Calculated properties

[r2SCAN] Sr2ZnTeO6 (C2/m), In_Zn center, 1/4 substitution: substitutional energy = 0.77 eV
[PBEsol] BeCdHg2Te4 (I-4): polycrystalline longitudinal sound velocity = 3.176 km s⁻¹, transverse elastic wave velocity in the polycrystal = 1.623 km s⁻¹, ΘD (elastic) = 172.7 K
[SevenNet-l3i5 (machine-learned potential)] Ag5Cu3 (P4/mmm), Li_Ag center (site 2 of 3), 1/20 substitution: substitutional energy = -0.51 eV
[r2SCAN] SrZn2InGa (Imm2), (010) surface, 8.7 Å film: density of states within about 0.2 eV of the Fermi energy = 0.426 states/eV per atom
[HSEsol+SOC] Nb5In (P4/mmm), (110) slab, 9.6-Å-thick slab: workfunction = 4.72 eV
[PBEsol] CoB2SnO6 (R-3), Sb substituting for Sn, 1 in 4: substitutional energy = 1.78 eV
[PBEsol] SrMgPd4Sn2 (R-3m), (11-20) slab, 4.5-Å-thick slab (remark: doubtful): density of states within about 0.2 eV of the Fermi energy = 0.525 states/eV per atom
[r2SCAN] Ga2GeO5 (Pnnm), Fe_Ge center, 1/4 substitution: substitutional energy = 2.39 eV
[HSE06] Sc3Te2Se2 (C2/m), (110) slab, 11.1-Å-thick slab: workfunction = 4.02 eV
[r²SCAN+SOC] ScZrTe (P4/nmm), In_Sc center, 1/8 substitution: density of states within about 0.4 eV of the Fermi energy = 0.751 states/eV per atom
[r2SCAN] silica (C2/m), Ga_Si center (site 2 of 3), 1/12 substitution: substitutional energy = 6.30 eV
[PET-OMat-S (machine-learned potential)] KNa2BO3 (Pmmn), Sr_Na center, 1/8 substitution: substitutional energy = -0.26 eV